Q: What does HSE06 give for the (11-20) surface of Sr2Zn2GeSn (P-6m2) (4.5 Å film)?
A: The computed band gap is 0.72 eV.

Q: What does PBEsol give for B2 MnPd (Pm-3m) (remark: not the ground state)?
A: The density of states within about 0.4 eV of the Fermi level is 0.580 states/eV per atom, the spin polarisation near the Fermi level is -46.09 % and the largest spin moment on one atom is 3.963 μB.
When MnPd (P4/mmm) is measured, the ordered moment is 4.4 μB (for Mn, neutron diffraction).

Q: What does r2SCAN+rVV10 give for a Zn dopant on an Au site (Zn_Au) in Au1 La1 O3 (P2_1/m) (1/6 substitution)?
A: The net spin moment of the cell is 1 μB and the largest spin moment on one atom is 0.238 μB.

Q: What does r2SCAN+D3(BJ) give for a two-dimensional structure of Cr1 I1 Te2 (C2/m) (1-layer)?
A: The mean distance to the nearest neighbour is 2.745 Å, the height between the outermost atoms is 5.459 Å, the lattice constant a is 3.924 Å and the lattice constant b is 9.443 Å.